Simulation summary

## Ba$_4$O$_8$PbSn (P2/m)
DFT (PBE) results
atomic volume: 17.9 Å³/atom

## Pb$_6$S$_5$Se (C2/m)
DFT (PBE) results
calculated direct band gap: 0.347 eV